Cs4UO2(PO4)2 [#137] was studied in r²SCAN, where its P–O nearest-neighbor distance equals 1.52 angstrom, its U–O nearest-neighbor distance equals 1.82 angstrom and its Cs–O nearest-neighbor distance equals 2.94 angstrom.
Within r²SCAN, Ca2Sc2Pb2O [#139] is found to have a Sc–O nearest-neighbor distance of 2.24 angstrom, a Ca–O nearest-neighbor distance of 2.75 angstrom and a Sc–Pb nearest-neighbor distance of 3.09 angstrom.
InTi3N2 [#194] was studied in r²SCAN, where its 450 nm reflectance equals 56 %, its 550 nm reflectance equals 55 %, its 633 nm reflectance equals 61 % and its 650 nm reflectance equals 61 %.
Within r²SCAN, Au4AlGe [#15] is found to have a N(EF) with SOC of 0.34 per eV per atom.
Within r²SCAN, Sc3NiZn2 [#65] is found to have an E_f of -0.42 eV atom⁻¹.
Within r²SCAN, Mg4AgIn3 [P4/mmm] is found to have a spectral width of the indefinite-permittivity range of 0.00 eV and an average interband contribution to Im(ε) in the 800–2500 nm range of 51.
Within r²SCAN, erbium trihydroxide (Er(OH)3) [#176] is found to have a conduction-band effective mass of 0.58 m₀.
Sr2Au3InGe4 [#115] was studied in r²SCAN, where its mean atoms-in-molecules (AIM) basin volume for Sr equals 19.1 Å^3, its mean atoms-in-molecules (AIM) basin volume for Au equals 26.2 Å^3, its mean atoms-in-molecules (AIM) basin volume for In equals 21.6 Å^3 and its mean atoms-in-molecules (AIM) basin volume for Ge equals 20.8 Å^3.
La2AlSn2 [#12] was studied in r²SCAN, where its bulk modulus B0 equals 55 GPa.
Within r2SCAN + SOC, Cs2PbV2O7 [#166] is found to have a SOC-induced valence-band spin splitting of 0.00 meV, a linear spin-splitting coefficient for holes of 0.00 eV Å, a conduction-electron spin splitting of 0.00 meV and a spin-splitting strength α in the conduction band of 0.00 eV Å.
Within r2SCAN+rVV10, Na2MnSnSe4 [I-4] is found to have a valence-band hole effective mass within the ab plane of 5.8 m₀ and a c-axis hole effective mass of 3.2 m₀.
Within r²SCAN, IrBe2 [#63] is found to have a L* of 74, a CIELAB a* of -1, a b* coordinate in CIELAB colour space of 1 and a CIE 1976 a,b chroma of 1.
Mn2TiGa [#123] was studied in r²SCAN, where its on-site magnetic moment m_Mn equals 2.63 μB, its on-site magnetic moment m_Ti equals -1.11 μB and its on-site magnetic moment m_Ga equals -0.13 μB.
copper dialuminide (CuAl2) [#139] was studied in r²SCAN, where its Drude plasma energy ħΩ_p equals 10.07 eV, its rms Fermi velocity ⟨v_F²⟩^(1/2) equals 12.8 ×10⁵ m/s, its electrical resistivity times electron MFP equals 6.43 ×10⁻¹⁶ Ω m², its minimum plasma frequency equals 9.87 eV, its maximum Drude plasma frequency equals 10.45 eV and its electrical resistivity times electron mean free path (ρ·λ) for transport along the best axis equals 5.84 ×10⁻¹⁶ Ω m².
Within r²SCAN, Sr2La3Sn4 [#14] is found to have a Drude plasma energy ħΩ_p of 0.81 eV, an rms Fermi velocity ⟨v_F²⟩^(1/2) of 1.62 ×10⁵ m/s, an electrical resistivity times electron MFP of 138 ×10⁻¹⁶ Ω m², a minimum plasma frequency of 0.62 eV, a maximum Drude plasma frequency of 0.98 eV and an electrical resistivity times electron mean free path (ρ·λ) for transport along the best axis of 106 ×10⁻¹⁶ Ω m².
Within r2SCAN + SOC, V4Rh5In [#123] is found to have a magnetocrystalline anisotropy energy per unit volume of 0.31 MJ/m³ and a MCA energy of 0.069 meV per magnetic atom.